DFT results

With r²SCAN, we obtain for LaZnAs (space group P63/mmc) (remark: without LO-TO splitting) a highest optical phonon frequency at Γ of 240 cm^-1.
With r²SCAN, we obtain for Rh3Sn (space group I4/mmm) (remark: without LO-TO splitting) a highest optical phonon frequency at Γ of 219 cm^-1.
With GGA-PBEsol, we obtain for MgGa2Se4 (magnesium gallium selenide) (space group I-42m) (remark: without LO-TO splitting) a highest optical phonon frequency at Γ of 287 cm^-1.
With rVV10, we obtain for F (space group Fmmm) (at 2 GPa) (remark: without LO-TO splitting) a highest optical phonon frequency at Γ of 882 cm^-1.
With HSE06, we obtain for the Y-Sc-Zn compound Y2ScZn (space group P4mm) (remark: without LO-TO splitting) a highest optical phonon frequency at Γ of 183 cm^-1.
Calculations on Ga4P2AsSb (space group P-4m2) with r²SCAN (remark: without LO-TO splitting) yield a highest optical phonon frequency at Γ of 360 cm^-1.
With GGA-PBEsol, we obtain for LaPbSbO6 (space group P312) (-1% biaxial strain in the (11-20) plane) (remark: without LO-TO splitting) a highest optical phonon frequency at Γ of 641 cm^-1.
Calculations on BeZnSe2 (space group Pmc21) with GGA-PBEsol (remark: without LO-TO splitting) yield a highest optical phonon frequency at Γ of 524 cm^-1.
With GGA-PBEsol, we obtain for the Ru-Cu-Al compound Ru2CuAl3 (space group P3m1) (remark: without LO-TO splitting) a highest optical phonon frequency at Γ of 368 cm^-1.
Calculations on Rh4Ni (space group I4/m) with SG4 (remark: without LO-TO splitting) yield a highest optical phonon frequency at Γ of 240 cm^-1.
With r²SCAN, we obtain for LiLa2AuO2Se2 (space group P-4m2) (+1.6% biaxial strain in the (001) plane) (remark: without LO-TO splitting) a highest optical phonon frequency at Γ of 427 cm^-1.
Calculations on Li2BaSnO4 (lithium barium tin oxide) (space group I-42m) with r²SCAN (remark: without LO-TO splitting) yield a highest optical phonon frequency at Γ of 640 cm^-1.
Calculations on HfNbN2 (space group Pmmn) with PET-OMat-S (machine-learned potential) (remark: without LO-TO splitting) yield a highest optical phonon frequency at Γ of 561 cm^-1.
With GGA-PBEsol, we obtain for MgCd3S3Se (space group P3m1) (at 4 GPa) (remark: without LO-TO splitting) a highest optical phonon frequency at Γ of 355 cm^-1.
Calculations on Nb4GePN2 (space group P-6m2) with HSE06 (remark: without LO-TO splitting) yield a highest optical phonon frequency at Γ of 535 cm^-1.
Calculations on Hg3Zn4S7 (mercury zinc sulfide) (space group I-4m2) with Stillinger-Weber (force field) (remark: without LO-TO splitting) yield a highest optical phonon frequency at Γ of 450 cm^-1.